[rev-vdW-DF2] cyclo[C(CHC)CH(O)CHCHCH](ads) + O(ads) → cyclo[C(CHC)CH(O)CHCCH](ads) + OH(ads) on Rh(100) (remark: not checked against measurements): reaction energy (each species adsorbed separately) = 0.48 eV
[RPBE//rev-vdW-DF2] reaction Al(C2H5)3Cl* + RuCl(CO)3* → Al(C2H5)2Cl* + Ru(C2H5)Cl(CO)3* on the Al/Ru-terminated RuAl(110) surface (remark: this method puts whole depositions too far uphill; a bond is so stretched that an adsorbate may be little more than its pieces; a ligand is bound by another atom than usual): reaction energy (each species adsorbed separately) = -1.00 eV
[r²SCAN+rVV10//rev-vdW-DF2] reaction Ir(MeCp)(cod)* → Ir(cyclo[C(CH2)CHCHCHCH])(cod)* + H* on Ir(100), cod: 1,5-cyclooctadiene (remark: this method puts whole depositions too far uphill; an adsorbate's ring lies on the surface, and has nearly left its metal): reaction energy (each species adsorbed separately) = -4.02 eV
[RPBE//r²SCAN+rVV10] bare p(2×2) reconstruction of Ge(100), dimers buckled, reaction InMe3 → InMe2* + Me* (dissociative adsorption), 1.28 nm² cell (remark: not checked against measurements): reaction energy (from the separated reactants to the product) = -1.25 eV, reaction energy (from the separated reactants to the product, at the best site found) = -1.25 eV
[r²SCAN+rVV10//rev-vdW-DF2] surface reaction BHN(C(CH3)(NCH3))(CH3)(ads) → BN(C(CH3)(NCH3))(CH3)(ads) + H(ads) on Ru(10-11) (remark: not checked against measurements): reaction energy (each species adsorbed separately) = -0.51 eV
[rev-vdW-DF2//r²SCAN+rVV10] otherwise clean Si(001)-2×1, reaction I* + H* → HI(g) (recombinative desorption) at neighbouring atoms of two dimers in one row (Si-I and Ge-H), 2.36 nm² cell (remark: not checked against measurements; a state with two lone dangling bonds may have a lower, spin-polarized form): reaction energy (to the separated products) = 1.99 eV
[r²SCAN+rVV10] β-Si3N4(10-10) with 4.5 NH2 and 4.5 NH per nm², etch step (*N)2SiF2 + H2O(g) → (*N)SiF2(OH) + *NH (H2O breaking the Si-N back bond; once the site has reacted with 1 HF), 1.32 nm² cell (remark: not checked against measurements; other bonds change too): reaction energy (from the separated reactants to the product, at the best site found) = -0.85 eV